{"formula": "zinc blende aluminum nitride", "expt.": "zone-centre TO phonon = 655 cm⁻¹ (zincblende)", "xc": "OFR2", "Γ-point TO mode frequency [1/cm]": 654}